| Compound | Symmetry | Method | Shear modulus μ [GPa] | Elastic modulus [GPa] |
|---|---|---|---|---|
| BaNiCu4 | P-6m2 | r²SCAN | 33 | 87 |
| AgGaCl4 | P2_1/c | r²SCAN+rVV10 | 5 | 14 |
| CsSc3HfS6 | P2_1/m | r²SCAN | 25 | 64 |
| CaI2 | P-3m1 | r²SCAN+rVV10 | 8 | 20 |